Computed values

With hybrid DFT (HSE06), we obtain for ZnSrCl<sub>4</sub> (I4<sub>1</sub>/a, #88) a calculated band gap of 6.0 eV. With DFT (r2SCAN), we obtain for Bi<sub>3</sub>Pt<sub>2</sub>Ba<sub>3</sub> (Cm, #8) a density of 8.46 g/cm³, an energy above competing phases of 38 meV/atom, a cohesive energy of 3.94 eV/atom and a states at Fermi level of 0.63 per eV per atom.